Simulation summary

Within hybrid DFT (HSE06), a Ga vacancy complexed with a substitutional O impurity at the N site in GaN (charge -1, spin 1/2, about C1 symmetry, nucleus: Ga with 4 N at 1.92 to 1.95 Å, 1.93 Å from the atom with the most spin) (remark: the isotropic part lacks core polarization) is found to have an isotropic hyperfine parameter a(⁶⁹Ga) of -96.8 MHz and a ⁶⁹Ga anisotropic hyperfine parameter b (A∥ = a + 2b) of 3.45 MHz. A substitutional N impurity at the O site complexed with a substitutional C impurity at the O site in beta-Ga2O3 (charge 0, spin 1/2, on the O site with 3 Ga at a mean 1.87 Å and the O site with 3 Ga at a mean 1.87 Å, about Cs symmetry, nucleus: Ga with 5 O at 1.95 to 2.21 Å and 1 C at 2.01 Å, 2.01 Å from the atom with the most spin) was studied in DD-PBE0 on HSE06 geometries (remark: this charge is never the stable one; the isotropic part lacks core polarization), where its isotropic hyperfine parameter a(⁶⁹Ga) equals -132 MHz and its ⁶⁹Ga anisotropic hyperfine parameter b (A∥ = a + 2b) equals 1.85 MHz. An In vacancy in ZnGaInO4 (space group P2/m) (Ga and Zn ordered in rows, charge -2, spin 1/2, on the In site with 6 O at a mean 2.19 Å, about Cs symmetry, nucleus: Ga with 5 O at 1.87 to 2.19 Å, 3.7 Å from the atom with the most spin, mean of 2 alike) was studied in r2SCAN on HSE06 geometries (remark: the isotropic part lacks core polarization; in a test radical the isotropic part was over 25% off the all-electron value), where its isotropic hyperfine parameter a(⁶⁹Ga) equals -6.38 MHz and its ⁶⁹Ga anisotropic hyperfine parameter b (A∥ = a + 2b) equals 0.32 MHz. A Ga substitutional complexed with an Al substitutional in Si (charge -1, spin 1/2, about C3v symmetry, nucleus: Ga with 3 Si at 2.37 Å and 1 Al at 2.60 Å, part of the defect and with the most spin) was studied in DD-PBE0 on HSE06 geometries (remark: the isotropic part lacks core polarization), where its isotropic hyperfine parameter a(⁶⁹Ga) equals 3.50 MHz and its ⁶⁹Ga anisotropic hyperfine parameter b (A∥ = a + 2b) equals 79.7 MHz.